First-principles data

When a missing aluminum atom near the interface of Al0.25Ga0.75N coherently grown on GaN(0001) (6.1 Å into the Al0.25Ga0.75N from interface 2, the N face, (000-1), of GaN against Al0.25Ga0.75N, at a site bonded to 4 N) is calculated with HSE (remark: one site in one model; this method missed its lab check), the optical (vertical) defect level for charge 0 → -1, referenced to the valence band edge of GaN is 1.96 eV, the Franck-Condon relaxation energy in charge state -1 after the vertical transition from 0 is 0.61 eV, the optical (vertical) defect level for charge -1 → 0, referenced to the valence band edge of GaN is 0.84 eV, the Franck-Condon relaxation energy in charge state 0 after the vertical transition from -1 is 0.51 eV and the ΔQ = (Σ m_i ΔR_i²)^½ between charge states 0 and -1 is 2.0 amu^½ Å.